We ran GW (G₀W₀@PBE) on SrMgGe (space group F-43m) and found that its calculated band gap is 1.19 eV. We ran r2SCAN meta-GGA on CaFeSi2O6 (space group C2/c) (non-spin-polarized) (remark: doubtful: it includes the strain energy of another functional's geometry) and found that its energy relative to the ferromagnetic start is 1255 meV per Fe atom. When ordered In0.5Ga0.5AlSe3 (space group Pm) (shear strain of +4.5% between the [001] and [010] directions) is calculated with DFT (PBEsol), the calculated smallest direct gap is 0.786 eV. We ran DFT (PBE) on RbCuMnS2 (space group I-4m2) and found that its volume is 22.1 Å³ per atom. We ran DFT (PBEsol) on HfZr2GeO8 (space group I-4) (+0.5% equibiaxial strain in (001)) and found that its strain normal to the (001) plane is -0.333 %. We ran DFT (PBE) on CaCu5-type lanthanum pentanickel (space group P6/mmm) (ε_biax = +1.6% in the (0001) plane, all other strains zero) and found that its net magnetic moment is 0.23 μB per atom. When ordered Sn0.5Si1.5Ge3Pb (space group P31m) (-0.8% equibiaxial strain in (0001)) is calculated with MS2, the energy relative to the unstrained cell is 1.513 meV/atom and the mean in-plane stress, positive in tension is -1.184 GPa. We ran DFT (PBE) on Cr3CBi (space group Cmcm) and found that its largest spin moment on one atom is 1.740 μB. When Mg6S5Se (space group P3m1) (ε_biax = +2% in the (10-10) plane, all other strains zero) is calculated with PBE0@PBE, the calculated band gap is 4.19 eV. We ran PET-OMat-S (machine-learned potential) on hafnium titanium niobium nitride (HfTi2NbN4) (space group P2/m) and found that its volume is 10.5 Å³ per atom. When AuSb2GaTe5 (space group P-3m1) (shear strain of +3% between the [0001] and [1-100] directions) is calculated with DFT-LDA, the density of states within about 0.4 eV of the Fermi level is 0.479 states/eV per atom. When tungsten molybdenum titanium silicide (W2MoTi3Si3) (space group I4mm) is calculated with PET-MAD-S 1.6 (machine-learned potential) (remark: without LO-TO splitting), the highest zone-center phonon frequency is 385 cm⁻¹.